DFT results

Calculations on an O vacancy near the interface of monoclinic HfO2(001) on amorphous SiO2 (6.0 Å into the amorphous SiO2 from interface 1, total charge 0, reaction: Si-Si + NH3 → Si-NH2 + H-Si) with HSE06 (remark: one path at one site in one model; not checked against measurements) yield an energy change from the isolated neutral site and gaseous NH3 to the initial state of 0.26 eV, a TS energy referenced to the separated reactants, neutral site and gas-phase NH3 of 2.23 eV and an energy of the reaction-path end point relative to the neutral site and NH3 at infinite separation of 0.05 eV.

Calculations on a regular As-As bond near the Al2O3/As-terminated GaAs(001) interface (1.0 Å into the GaAs from interface 1, the upper As-terminated (001) face of GaAs against Al2O3, total charge 0, reaction: As-As + NH3 → As-NH2 + H-As) with HISS (remark: one path at one site in one model; not checked against measurements) yield an energy change from the isolated neutral site and gaseous NH3 to the initial state of -0.70 eV and a TS energy referenced to the separated reactants, neutral site and gas-phase NH3 of 1.63 eV.

With HISS, we obtain for a regular Si-Si bond near the SiO2/strained-Si0.5Ge0.5(001) interface (lattice-matched in plane to Si) (1.6 Å into the Si0.5Ge0.5 from interface 1, total charge 0, reaction: Si-Si + NH3 → Si-NH2 + H-Si) (remark: one path at one site in one model; the bonds that change differ from those named; an end point may not be fully relaxed; the start differs between HSE06 and r2SCAN; not checked against measurements) an energy change from the isolated neutral site and gaseous NH3 to the initial state of 0.36 eV.

Calculations on a non-defective Al-O bond near the Al2O3-on-In0.5Ga0.5As(001) interface (As-terminated) (1.0 Å into the amorphous Al2O3 from interface 1, the upper As-terminated (001) face of In0.5Ga0.5As against Al2O3, total charge 0, reaction: Al-O + NH3 → Al-NH2 + H-O) with HISS (remark: one path at one site in one model; the bonds that change differ from those named; an end point may not be fully relaxed; not checked against measurements) yield an energy change from the isolated neutral site and gaseous NH3 to the initial state of -0.46 eV and a TS energy referenced to the separated reactants, neutral site and gas-phase NH3 of 2.54 eV.